1. Cl/Si(100), coverage 1.7 Cl nm⁻², adsorbed on the clean p(2×2) buckled-dimer reconstruction, 1.18 nm² surface cell: r²SCAN+rVV10 (remark: from a provisional projection) mean Cl-Si ICOHP for added chlorine bonded to 1 Si -7.04 eV, average covalent bond order ICOBI between Cl and Si for newly added Cl bonded to 1 Si 0.89
2. originally adsorbate-free NiSi(010) (space group setting Pnma, shortest cell edge b) after an uptake of 3.5 Cl atoms/nm², 1.13 nm² surface cell: r²SCAN+rVV10 (remark: from a provisional projection; the starting surface has a lower form) mean Cl-Si ICOHP for added chlorine bonded to 1 Si -6.93 eV, average covalent bond order ICOBI between Cl and Si for newly added Cl bonded to 1 Si 0.85
3. rearranged, initially bare β-Si3N4(0001) with 0.7 N/nm² each replaced by 3 Cl, 1.50 nm² surface cell: r²SCAN+rVV10 (remark: a rebuilt layer, which a real surface needn't reach; from a provisional projection) mean Cl-Si ICOHP for added chlorine bonded to 1 Si -8.03 eV, average covalent bond order ICOBI between Cl and Si for newly added Cl bonded to 1 Si 0.92
4. a rearranged form of amorphous SiO2 with OH, after adsorbing 2.8 HCl per nm², 1.45 nm² cell: r²SCAN+rVV10 (remark: a rebuilt layer, which a real surface needn't reach; from a provisional projection; one patch of a glass that a learned potential made) mean Cl-Si ICOHP for added chlorine bonded to 1 Si -8.10 eV, average covalent bond order ICOBI between Cl and Si for newly added Cl bonded to 1 Si 0.89